First-principles data

reaction Ti(C6H6)* → Ti(cyclo[CCHCHCHCHCH])* + H* on Si-terminated C49-TiSi2(021) (axes a < c < b)
functional: harmonic transition-state theory on rev-vdW-DF2
remark: this method missed its lab check on barriers
base-10 logarithm of the forward reaction rate constant in s⁻¹ at 200 °C: -6.8
base-10 logarithm of the forward reaction rate constant in s⁻¹ at 300 °C: -3.5
base-10 logarithm of the forward reaction rate constant in s⁻¹ at 400 °C: -1.1
300 °C reverse rate constant per site at unit coverages, log10(k/s⁻¹): -0.4

reaction of Al(CH$_3$)$_2$Cl with SiH$_2$Cl$_2$ to form Al(SiHCl$_2$)(CH$_3$)$_2$ and HCl in the gas phase
functional: r2SCAN-D4//ωB97X-D3(BJ)
remark: not checked against measurements
molar reaction enthalpy Δ$_r$H at T = 298 K: 168.8 kJ/mol

a single W adatom on diamond(111), with one H on each top C atom
functional: r2SCAN+rVV10
remark: this method missed its lab check on barriers; a lower site between the capping atoms may have been missed
E$_d$ (hopping, easiest direction): 0.004 eV

the aqueous reaction SiF(OSiH3)3 + H2SO4 → SiF(OSiH3)2(OS(O)2(OH)) + SiH3(OH), undissociated molecules at 1 mol/L in pure water, no explicit solvent
functional: DLPNO-CCSD(T)/CBS//B3LYP-D4 plus ωB97M-V/SMD solvation
remark: checked against only a few measurements
free-energy change ΔG from reactants to products at 25 °C: 32.9 kJ/mol

a Ga dangling bond (backed by three N) near the interface of SiO2 on the polar faces of Al0.25Ga0.75N, 0.6 Å into the Al0.25Ga0.75N from interface 1, the metal face, (0001), of Al0.25Ga0.75N against SiO2, total charge 0, reaction: Ga• + H2O → Ga-OH + H
functional: r2SCAN+rVV10
remark: one path at one site in one model; the released atom ends up bonded, not free; may include a change elsewhere in the stack; the reactants have a lower arrangement; not checked against measurements
forward activation energy: 1.56 eV

Cl-covered Si(110), reaction GeH4(g) + Cl* → H* + GeH3Cl(g) (exchange with a surface group; the two bonds swap partners) at a surface Si atom, lateral cell area of 1.25 nm²
functional: ωB97M-V//r2SCAN+rVV10
remark: not checked against measurements; includes the strain of a crowded layer
activation energy from the adsorbed state: 2.46 eV
apparent activation energy (TS relative to the separated reactants): 2.26 eV
ΔE‡_rev (adsorbed products): 2.75 eV
overall kinetic barrier for reaction and desorption (largest cumulative climb between any state and a later one): 2.46 eV

hydroxylated α-Al$_2$O$_3$(0001) with 15.3 bridging OH/nm², reaction Ru(dmbd)(CO)3 → Ru(dmbd)(CO)2* + CO (neutral ligand's displacement; dmbd = 2,3-dimethylbutadiene), lateral cell area of 1.37 nm²
functional: ωB97M-V//r2SCAN+rVV10
remark: not checked against measurements
activation energy from the adsorbed state: 1.57 eV
apparent activation energy (TS relative to the separated reactants): 0.89 eV
ΔE‡_rev (adsorbed products): 0.77 eV
overall kinetic barrier for reaction and desorption (largest cumulative climb between any state and a later one): 1.57 eV

H-precovered 4H-SiC(000$\bar{1}$) surface with bilayer steps, bare only where the reaction needs open sites, reaction BH3(g) → BH2* + H* (dissociative adsorption; BH2 goes to the C atom and H to the Si atom) at an atom of a step's edge and a top atom bonded to it (bare Si and bare C), lateral cell area of 2.62 nm²
functional: ωB97M-V//r2SCAN+rVV10
remark: not checked against measurements
adsorption energy before reaction (negative if bound): -2.03 eV
reaction energy from separated reactants to product: -3.42 eV

bare Co(0001), surface Co atom (bonded to H and 9 Co; level with the adsorbate-free surface's top heavy atom; one of 2 alike) beside reacted SiH4 (split into SiH3 (on Co) and H (on Co)), coverage 1.19 per nm²
functional: r2SCAN ΔSCF on r2SCAN+rVV10 geometries
remark: its lab check passed, but had no case like this; other products may be lower; about the mean of a spin-split line
Co 2p3/2 binding energy shift relative to the substrate peak: -0.03 eV
initial-state term of ΔE$_B$(Co 2p3/2) relative to the substrate line: -0.05 eV
Co 2p3/2 XPS shift due to final-state effects, measured from the substrate's own peak: 0.02 eV

near-interfacial V_O defect containing 2 added H atoms, m-HfO$_2$(001) on a-SiO$_2$, d = 0.5 Å from interface 2 into m-HfO$_2$
functional: r2SCAN
remark: one site in one model; this method missed its lab check
equilibrium O-H bond length, charge state +2: 0.969 Å
harmonic O-H stretch wavenumber, charge state +2: 3711 cm⁻¹
O-H stretch wavenumber with anharmonic correction, charge +2: 3529 cm⁻¹
harmonic O-D bond-stretching wavenumber, charge state q = +2: 2701 cm⁻¹
ν$_{anh}$(O-D), charge +2: 2605 cm⁻¹

amorphous 4:2:3 indium-gallium-zinc oxide, O atom (bonded to 3 In and 1 Zn at 2.02 to 2.33 Å), quenched sample no. 1, free of defects
functional: r2SCAN with semicore states
remark: such values missed their lab check; a learned potential made the glass
electric quadrupole coupling constant C_Q of the O-17 nucleus: -1.80 MHz

IrAl (space group Pm$\bar{3}$m, no. 221), randomly located nitrogen interstitial defects (N_i), 2.8 per 100 host lattice sites, initially placed at the site picked by a machine-learned interatomic potential, static ions, orientationally averaged
functional: PBEsol + Kubo-Greenwood
remark: not checked against measurements; the extrapolation to zero broadening is over 20% unsure; spin-orbit coupling, which is left out, would probably raise it; the interstitials may not be on their most stable site; another site could change it twofold or more; many interstitials left their starting site
residual resistivity ρ$_0$: 73.3 micro-ohm cm
residual resistivity per unit defect concentration: 26 μΩ cm per % of sites

disordered RuO2 layer on Ru(0001), with 3.8 OH per nm² (a model of ruthenium's native oxide), HfCl4 adsorbed on a full inhibitor layer of aniline (bound by aniline + OH* → C6H6N* + H2O; 3.8 per nm²), less one molecule per cell,, 1.57 nm² cell
functional: optB88-vdW//r2SCAN+rVV10
remark: not checked against measurements; its electronic state is in doubt; one patch of a glass that a learned potential made
molecular ΔE$_{ads}$ (negative for binding): -1.53 eV

NH$_3$ on Mo(111), lateral cell area: 1.2 nm²
functional: harmonic free energies on RPBE//rev-vdW-DF2
remark: rough, and ignores reactions
steady coverage at thermodynamic equilibrium under 10 Pa NH$_3$ at 200 °C: 0.0 per nm²
steady coverage at thermodynamic equilibrium under 10 Pa NH$_3$ at 300 °C: 0.0 per nm²
steady coverage at thermodynamic equilibrium under 10 Pa NH$_3$ at 400 °C: 0.0 per nm²

amorphous SiO$_2$ (OH/Si = 1/6, modeled as Si$_{36}$O$_{75}$H$_6$), one triplet O2 molecule, one cell, at the bottleneck, ring composition Si10O10, d(center–nearest atom, pristine glass) = 2.28 Å, contact d$_{min}$(O···O) = 2.58 Å
functional: r2SCAN+rVV10
remark: the glass is a bond-switching model; the search can miss sites where the gas takes an electron or reacts
hop length d over the migration barrier: 2.6 Å
maximum host-atom displacement between the endpoints of the migration step: 0.7 Å
diffusion barrier of that individual hop from its less stable site, with coarser settings: 0.10 eV
migration energy E$_m$ for that individual jump from its deeper side, computed with coarser settings: 0.22 eV

aqueous cleavage of the Si-O bond of Si(OH)2-O in the ring Si(OH)2O(Si(OH)2O)3 (a cluster model of SiO2) by water (helped by H3PO4), plus 3 explicit H2O, etchant conc. 1 M, proceeding associatively on a path other than the lowest found
functional: PBE0-D3(BJ)/SMD//B3LYP-D4
remark: this method missed its lab check
activation free energy at 25 °C (largest rise from the reactants or any earlier minimum): 97.2 kJ/mol

Si substituting for C close to the interface between SiO$_2$ and 4H-SiC(11$\bar{2}$0), distance to interface 2: 3.7 Å, within 4H-SiC, site coordination: 4 Si
functional: HSE06
remark: one site in one model; includes a wider rearrangement of the stack; not converged with the cell's size; its depth differs with its charge; this method missed its lab check
vertical (+3 → +2) level relative to the valence band maximum of 4H-SiC: 1.56 eV
energy gained by relaxing the defect in charge state +2 from the geometry of charge state +3: 0.71 eV
vertical (+2 → +3) level relative to the valence band maximum of 4H-SiC: 0.23 eV
energy gained by relaxing the defect in charge state +3 from the geometry of charge state +2: 0.62 eV
total mass-weighted displacement, +3/+2: 2.1 amu^½ Å

reaction CNH2* → CNH* + H* on Si-terminated ZrSi2(021) (axes c < a < b)
functional: optB88-vdW//rev-vdW-DF2
remark: not checked against measurements
energy change of the surface reaction, each species adsorbed on its own: -0.29 eV

MoOI adsorbed on Mo/Si-terminated tetragonal MoSi2(110)
functional: RPBE//rev-vdW-DF2
remark: the same calculation in rev-vdW-DF2 missed its lab check on binding energies
harmonic free energy of adsorption at 10 Pa and 200 °C: -2.71 eV
harmonic free energy of adsorption at 10 Pa and 300 °C: -2.41 eV
harmonic free energy of adsorption at 10 Pa and 400 °C: -2.11 eV

interstitial O$_2$ in a-InGaZnO$_4$, cavity-adjacent position occupied in the 0 charge state by spin-triplet O$_2$, both O atoms uncoordinated by metal
functional: DD-PBE0
remark: a learned potential made the glass; not checked against measurements, and a related check on crystals missed; one site in one model
charge-state transition level (-1/-2) under the CBM: 0.64 eV

elementary step CH$_2$CCH* → CHCCH* + H* on the N-terminated (10$\bar{1}$1) surface of ε-phase TaN
functional: r2SCAN+rVV10//rev-vdW-DF2
remark: the same calculation in rev-vdW-DF2 missed its lab check
activation barrier relative to the adsorbed reactant: 1.79 eV

cation-codoped polar orthorhombic HfO$_2$ containing Lu (3.12% of cation sites) and Ta (3.12% of cation sites), zero stress, single Hf$_{30}$LuTaO$_{64}$ SQS, single domain, axis 1 ∥ long axis, axis 3 ∥ P (fluorite reference)
functional: r2SCAN
remark: not checked against measurements
33 component of the piezoelectric strain tensor d: -1.5 pm/V
31 component of the piezoelectric strain tensor d: -4.0 pm/V
32 component of the piezoelectric strain tensor d: -1.7 pm/V
15 component of the piezoelectric strain tensor d: -3.3 pm/V
24 component of the piezoelectric strain tensor d: 6.7 pm/V
effective d33,f of a film clamped by its substrate, along c: -3.16 pm/V

Ru (space group P63/mmc), in shear on (10-10) along [0001], other stresses relaxed
functional: r2SCAN
remark: this method missed its lab check
ideal shear strength (first maximum of the true stress): 19.1 GPa
theoretical shear strength normalised by the shear modulus: 0.096

the gas-phase dissociation BMe2(OEt) → BMe2 + OEt
functional: PBE0-D3(BJ)//ωB97X-D3(BJ)
remark: not checked against measurements; a structure keeps a stray imaginary mode
dissociation energy at 0 K: 5.56 eV